Calculated properties

- hexagonal BiAu2In [P-6m2]: PET-MAD-S 1.6 (machine-learned potential) E_f -0.12 eV atom⁻¹
- SrCu2O2 [I41/amd]: WC (remark: doubtful: it includes the strain energy of another functional's geometry) E_f -1.38 eV atom⁻¹